Cu11Ga3 (Pm, no. 6), In substituting for Ga (site 1 of 2), substituted fraction x = 1/6 by PBEsol → DOS near EF (about ±0.4 eV) 0.300 states/eV per atom
CdMo11Ir4 (I41/amd, no. 141), distant dopant pair by LDA → DOS near EF (about ±0.4 eV) 1.078 states/eV per atom
Pd2Si (P31m, no. 157), Co substituting for Pd (4-fold site), substituted fraction x = 1/18 by r²SCAN → DOS near EF (about ±0.4 eV) 0.284 states/eV per atom
TiCrC (P-62m), Ge substituting for C (9-fold site), 1 in 9 by TM → DOS near EF (about ±0.4 eV) 0.602 states/eV per atom, spin polarization near EF -27.13 %, total magnetic moment per cell 8.52 μB, maximum local spin moment 1.128 μB
Ti3MnFe2 (P4/mmm), Pt substituting for Fe, 12.5% Pt by HISS → DOS near EF (about ±0.4 eV) 0.212 states/eV per atom, spin polarization near EF -7.89 %, total magnetic moment per cell 0.558 μB, maximum local spin moment 1.248 μB
ScFeCo2Sb2 (Pmn21, no. 31), Cu substituting for Co (next to 1 Fe, 4 Sb and 3 Sc), substituted fraction x = 1/8 by r²SCAN → DOS near EF (about ±0.4 eV) 0.389 states/eV per atom, spin polarization near EF 47.81 %, total magnetic moment per cell 14 μB, maximum local spin moment 3.203 μB
SrGa6 (P4/mmm, no. 123) by HSE06 → DOS near EF (about ±0.4 eV) 0.241 states/eV per atom
Sc2IrNi2Pt (C2/m, no. 12) by SOGGA → DOS near EF (about ±0.4 eV) 0.876 states/eV per atom